Formula, Symmetry, Method, Crystallographic density D_x [g/cm³], Cohesive energy [eV/atom], Total DOS at the Fermi energy [per eV per atom]
tetragonal BaSc4RuIr3, P4/nmm, DFT-r2SCAN, 8.97, 5.93, 0.397